Simulation summary

We ran r2SCAN ΔSCF on r2SCAN+rVV10 geometries on an O atom (in C7H12HfNO; bonded to H and Hf, and to La of the surface; accepting an H bond from O) of the adsorbed product of the step O-Hf(C5H5)(NMe2)2* + H2O → O-Hf(C5H5)(NMe2)(OH)* + HNMe2 (earlier: HfCp(NMe2)3 binds at O-H and loses NMe2 as HNMe2) on hydroxylated hexagonal La2O3(0001) (10.0 OH/nm²) (θ = 0.83 nm⁻²) (remark: not checked against measurements; one of several forms of this termination; the surface is metastable, as it has a lower form; the product may have lower forms) and found that its initial-state contribution to the O 1s core-level shift relative to O bonded to 2 H in gas-phase H2O is -1.58 eV.